First-principles data

manganese orthogermanate (space group Pbam, No. 55), at T = 300 K by r²SCAN+U => a-axis lattice thermal conductivity 7.3 W/m·K, κ_L,b 6.5 W/m·K, c-axis lattice thermal conductivity 12 W/m·K
NiIrSbO6 (space group P42nm), at 600 K by r²SCAN+U => κ_L 13 W/m·K, lattice thermal conductivity κ_pure of isotopically pure material 13 W/m·K, phonon thermal conductivity for a grain size of 100 nm 8.0 W/m·K, phonon thermal diffusivity 3.8 mm²/s, isochoric heat capacity Cv 3.48 MJ/(m³ K), anharmonic phonon line width in % of frequency (heat-capacity-weighted average) 1.8
B1 yttrium nitride, at T = 600 K by r2SCAN => κ_L 9.6 W/m·K, lattice thermal conductivity κ_pure of isotopically pure material 9.6 W/m·K, phonon thermal conductivity for a grain size of 100 nm 6.9 W/m·K, phonon thermal diffusivity 3.6 mm²/s, isochoric heat capacity Cv 2.69 MJ/(m³ K), anharmonic phonon line width in % of frequency (heat-capacity-weighted average) 4.1
inverse trirutile Cr₂WO₆ (space group P4₂/mnm, No. 136), at T = 600 K by r²SCAN+U => a-axis lattice thermal conductivity 11 W/m·K, κ_L,b 11 W/m·K, c-axis lattice thermal conductivity 12 W/m·K
cobalt pyroborate (space group P-1, No. 2), at T = 300 K by r²SCAN+U => κ_L 5.8 W/m·K, lattice thermal conductivity κ_pure of isotopically pure material 5.9 W/m·K, phonon thermal conductivity for a grain size of 100 nm 4.0 W/m·K, phonon thermal diffusivity 2.1 mm²/s, isochoric heat capacity Cv 2.71 MJ/(m³ K), anharmonic phonon line width in % of frequency (heat-capacity-weighted average) 2.4
m-lanthanum niobate, at T = 600 K by r2SCAN => κ_L 1.7 W/m·K, lattice thermal conductivity κ_pure of isotopically pure material 1.7 W/m·K, phonon thermal conductivity for a grain size of 100 nm 1.6 W/m·K, phonon thermal diffusivity 0.63 mm²/s, isochoric heat capacity Cv 2.75 MJ/(m³ K), anharmonic phonon line width in % of frequency (heat-capacity-weighted average) 7.5
europium hydride chloride (space group P4/nmm, No. 129), at T = 300 K by r2SCAN => κ_L 3.6 W/m·K, lattice thermal conductivity κ_pure of isotopically pure material 3.6 W/m·K, phonon thermal conductivity for a grain size of 100 nm 2.6 W/m·K, phonon thermal diffusivity 2.2 mm²/s, isochoric heat capacity Cv 1.63 MJ/(m³ K), anharmonic phonon line width in % of frequency (heat-capacity-weighted average) 2.5
orthorhombic molybdenum digermanide, at T = 300 K by r2SCAN (remark: metallic, and in good metals electrons carry most of the heat; the lattice part leaves out scattering by electrons, so may be too high) => κ_L 16 W/m·K, lattice thermal conductivity κ_pure of isotopically pure material 19 W/m·K, phonon thermal conductivity for a grain size of 100 nm 9.9 W/m·K, phonon thermal diffusivity 6.6 mm²/s, isochoric heat capacity Cv 2.43 MJ/(m³ K), anharmonic phonon line width in % of frequency (heat-capacity-weighted average) 0.36